Simulation summary

With HSEsol, we obtain for ScRh5 (space group Cmmm) a volume per atom of 14.0 Å3/atom.